First-principles data

Task: estimate the DFT (r2SCAN) result for V_O+F near the SiO2/relaxed Si0.25Ge0.75(001) interface (0.0 Å into the a-SiO2 from interface 1) (remark: one site in one model; its depth differs with its charge; the same calculation in HSE06 missed its lab check).
Answer: energy of the +1/0 transition level relative to the valence-band edge of Si0.25Ge0.75 0.16 eV and energy of the 0/-1 transition level relative to the valence-band edge of Si0.25Ge0.75 0.24 eV